Compound; Symmetry; System; Theory; Remark; E_f [eV]
In3GaAs4; P-4m2; neutral In-on-Ga antisite, 32-atom cell, from the pure elements; vdW-DF3-opt2; doubtful: it includes the strain energy of another functional's geometry; 0.20